Calculated properties

Within r2SCAN, Ge1 Mg2 N4 Zr1 (space group Pmn2_1) is found to have a formation energy of -1.07 eV per atom.